GGA-PBEsol predicts that FeHf3Rh2 in No. 123 has an enthalpy of formation of -0.66 eV atom⁻¹. r²SCAN gives TaTi2W2 in No. 139 an ab-plane electron-phonon resistivity at 300 K of 43.69 micro-ohm cm, a c-axis electron-phonon resistivity at 300 K of 89.68 micro-ohm cm, an e-ph coupling constant of 1.507 and a mean free path le of conduction electrons at 300 K of 1.718 nm. PET-OMat-S+D3(BJ) (machine-learned potential) gives Al2BAs3 in Imm2 (-0.5% biaxial strain in the (100) plane) an average volume per atom of 19.3 A^3/atom. SevenNet-0 (machine-learned potential) predicts that AsGa2In2Sb3 in No. 25 (under biaxial strain of -1% in the (100) plane) (remark: without LO-TO splitting) has a highest Γ-point phonon frequency of 198 cm⁻¹. BEEF-vdW gives FK2O2Ru in No. 164 a magnetic moment per atom of 0.16 μB/atom. r²SCAN predicts that Sc3In2Al2N7 in R-3m (+2% biaxial strain in the (0001) plane, other dimensions held) (remark: without LO-TO splitting) has a highest Γ-point phonon frequency of 680 cm⁻¹. DFT-LDA gives YNbO4 in P2/c a hole conductivity effective mass (directional harmonic mean) of 1.716 m_e. GGA-PBEsol predicts that AsCdNTh in No. 166 (+1.5% uniaxial strain parallel to [11-20]) has a lowest Γ-point phonon frequency excluding acoustic modes (imaginary reported as negative) of 60.61 cm⁻¹. r²SCAN predicts that Ta2Zr3 in Fmmm (on the lattice of Ta2Nb3) has a near-Fermi-level density of states (DOS, window half-width ≈ 0.2 eV) of 1.342 states/eV per atom. r²SCAN+rVV10 gives bcc V (+1.5% uniaxial strain parallel to [111]) (remark: doubtful: the average over energy may be far from the value at the Fermi level itself, and can even change the other way) a near-Fermi-level density of states (DOS, window half-width ≈ 0.2 eV) of 1.684 states/eV per atom. r²SCAN-L gives AuIn in I41/amd (remark: doubtful) an average Fermi velocity of 10.07 10⁵ m/s. DFT-LDA gives B2CrV in No. 38 (at p = 5 GPa) a near-Fermi-level density of states (DOS, window half-width ≈ 0.2 eV) of 0.549 states/eV per atom and an average Fermi velocity of 3.525 10⁵ m/s. GGA-PBEsol predicts that Mg2LaHgP3 in P63/mmc (+2.4% uniaxial strain along [11-20]) has an E_strain of 3.736 meV/atom and a uniaxial stress (tension positive) of 2.373 GPa. HSE predicts that In2MgSe6Zn2 in No. 1 ((100)-plane biaxial strain: +2%, cell clamped out of plane) has an avg. NN distance rNN of 2.518 Å, a shortest Zn–neighbor distance in the first coordination shell of 2.407 Å and a longest center-to-vertex distance in the Zn coordination polyhedron of 2.588 Å. M06-2X gives AlPtTa in No. 216 (-1.2% uniaxial strain parallel to [110]) a computed band gap of 3.43 eV. HSE gives Mg3S2Se2Te2Zn3 in No. 8 (remark: doubtful) a hole conductivity effective mass (directional harmonic mean) of 0.419 m_e.